Calculated properties

When VTiO4 (C2) is calculated with r²SCAN+U, the formation energy is -2.86 eV atom⁻¹.
When PtK2P2 (Cmcm) is calculated with r²SCAN+rVV10, the average volume per atom is 25.7 Å³/atom.
When Mg2Pd4Cu2B (I4/mmm) is calculated with r2SCAN, the interband ε_2 at 0.5 eV is 83, the interband ε_2 at 0.75 eV is 40, the interband ε_2 at 1 eV is 25, the interband ε_2 at 1.25 eV is 20, the interband ε_2 at 1.5 eV is 20 and the interband ε_2 at 2 eV is 19.
When SnZnBa2 (P21/m) is calculated with r2SCAN, the lightness in the CIE L*a*b* color space is 71, the a* coordinate in CIELAB color space is -2, the CIE b* is -1 and the C* (CIELAB color) is 2.
When Au2Ag3Sc3 (P-62m) is calculated with r2SCAN, the interband ε_2 at 0.5 eV is 81, the interband ε_2 at 0.75 eV is 61, the interband ε_2 at 1 eV is 46, the interband ε_2 at 1.25 eV is 22, the interband ε_2 at 1.5 eV is 15 and the interband ε_2 at 2 eV is 15.
When C12H14CuN4O4 (Fdd2) is calculated with r²SCAN+rVV10 shifted to the HSE06 gap, the static refractive index n(0) is 1.65, the ε_∞ is 2.71, the index of refraction n for 589 nm light is 1.67, the optical birefringence (λ → ∞) is 0.056, the 589 nm birefringence is 0.065 and the Abbe number (ν_d) is 43.
When Mn3La11C18 (R-3) is calculated with r2SCAN, the shear modulus G is 49.4 GPa, the elastic modulus is 128 GPa, the Poisson coefficient is 0.30, the density ρ is 5.93 g/cm³, the bulk modulus is 106 GPa and the universal anisotropy index A^U is 0.37.
When V9Nb2Zr (R-3m) is calculated with r2SCAN, the V_zz at the Zr nucleus is 7.12 ×10²¹ V/m², the Zr-site field-gradient asymmetry parameter is 0.00, the modulus of the zirconium nuclear quadrupole coupling e²Qq/h is 30.3 MHz, the highest-frequency Zr NQR line is 9.09 MHz, the V_zz at the Nb nucleus is 3.75 ×10²¹ V/m² and the Nb-site field-gradient asymmetry parameter is 0.00.
When Rh3CrMg2 (Cmmm) is calculated with r2SCAN, the net magnetic moment μ is 0.00 μ_B/atom.
When Rh2AgSe4 (Fd-3m) is calculated with r2SCAN, the real part ε_1 of the complex permittivity for 633 nm light is 8.3 and the ε_2 at 633 nm is 12.
We ran r²SCAN shifted to the HSE06 gap on CaAgF4 (I4/mcm) and found that its static refractive index n(0) is 1.64, its ε_∞ is 2.69, its index of refraction n for 589 nm light is 1.69, its optical birefringence (λ → ∞) is 0.105, its 589 nm birefringence is 0.142 and its Abbe number (ν_d) is 14.
When V6Mg2Cu4O21 (P1) is calculated with HSE06, the calculated bandgap is 3.36 eV.
When AuAg2GeTe4 (I-42m) is calculated with r²SCAN+rVV10, the interband ε_2 at 3 eV is 6.7 and the interband ε_2 at 5 eV is 8.6.
When LaNiGe2 (Cmmm) is calculated with r2SCAN, the average volume per atom is 19.4 Å³/atom.
We ran r2SCAN on Ni2RhIrAl4 (R-3m) and found that its formation energy is -0.84 eV atom⁻¹.
We ran r²SCAN+U+rVV10 on Rb2MoI2Br4 (C2/m) and found that its average volume per atom is 35.0 Å³/atom.
We ran r2SCAN on Rh2LaBaN2 (P-4m2) and found that its barium 5p occupation number per atom is 5.9, its centroid of the occupied Ba 5p PDOS (E_F = 0) is -13.19 eV, its lanthanum 5d occupation number per atom is 1.7, its centroid of the occupied La 5d PDOS (E_F = 0) is -2.74 eV, its lanthanum 4f occupation number per atom is 0.2 and its centroid of the occupied La 4f PDOS (E_F = 0) is -2.10 eV.
We ran r2SCAN on Y3RuRh (P21/c) and found that its yttrium 4d occupation number per atom is 1.9, its centroid of the occupied Y 4d PDOS (E_F = 0) is -2.05 eV, its ruthenium 4d occupation number per atom is 7.6, its centroid of the occupied Ru 4d PDOS (E_F = 0) is -1.85 eV, its rhodium 4d occupation number per atom is 8.5 and its centroid of the occupied Rh 4d PDOS (E_F = 0) is -2.38 eV.
We ran r²SCAN+rVV10 on MnH3C7O3 (P-1) and found that its energy above hull (E_hull) is 383 meV atom⁻¹, its cohesive energy per atom is 5.56 eV atom⁻¹ and its density ρ is 1.98 g/cm³.
We ran r2SCAN on ZrScN2 (P4/mmm) and found that its modulus of the zirconium nuclear quadrupole coupling e²Qq/h is 3.63 MHz and its highest-frequency Zr NQR line is 1.09 MHz.
When SnCu2Y2 (P4/mbm) is calculated with r2SCAN, the V_zz at the Y nucleus is -5.01 ×10²¹ V/m², the Y-site field-gradient asymmetry parameter is 0.41, the V_zz at the Cu nucleus is -3.42 ×10²¹ V/m², the Cu-site field-gradient asymmetry parameter is 0.51, the modulus of the copper nuclear quadrupole coupling e²Qq/h is 18.2 MHz and the highest-frequency Cu NQR line is 9.48 MHz.
We ran r2SCAN on NbGaF6 (R-3) and found that its elastic tensor component C15 is -3.0 GPa.
We ran r2SCAN on Co4TmB4 (P42/nmc) and found that its highest spin magnetic moment μ_spin in any atom-centred sphere with 4f moments left out is 0.62 μ_B and its energy of the lowest competing magnetic order relative to the lowest altermagnetic order is -29 meV per magnetic atom.
We ran r2SCAN on ScNi3Al2 (P6/mmm) and found that its volume-normalised absorption cross-section of a small spherical particle in water over 400–700 nm is 21 μm²/μm³ and its volume-normalised absorption cross-section of a small spherical particle in water over 700–1350 nm is 4.8 μm²/μm³.
When RhYSr2O6 (P21/c) is calculated with HSE06, the calculated bandgap is 0.94 eV.
When Ir2CoScB2 (Cmmm) is calculated with r2SCAN, the interband ε_2 at 3 eV is 18 and the interband ε_2 at 5 eV is 8.1.
When Rh4MnSc3 (P4/mmm) is calculated with r2SCAN, the resistivity–mean free path product along the worst axis is 21.2 ×10⁻¹⁶ Ω m² and the degree of spin polarization of the current is 3 %.
We ran r²SCAN+rVV10 on ReTeSeCl4 (I-4) and found that its nearest-neighbour Te–Cl distance is 2.36 Å, its nearest-neighbour Re–Se distance is 2.43 Å and its nearest-neighbour Re–Cl distance is 2.47 Å.
When Sn2In2Sr (P-3m1) is calculated with r2SCAN, the reflectivity for light of wavelength 450 nm is 61 %, the reflectivity for light of wavelength 550 nm is 59 %, the reflectivity for light of wavelength 633 nm is 52 % and the reflectivity for light of wavelength 650 nm is 51 %.
When Zn2AgMgLa4 (R-3m) is calculated with r2SCAN, the resistivity–mean free path product along the worst axis is 20.8 ×10⁻¹⁶ Ω m².
When Fe3Mn (Pmm2) is calculated with r2SCAN, the calculated bandgap is 0.00 eV.
We ran r2SCAN on Gd4Si3S12 (P21/c) and found that its average net Bader charge per Gd atom is 1.98 e, its average net Bader charge per Si atom is 2.72 e and its average net Bader charge per S atom is -1.34 e.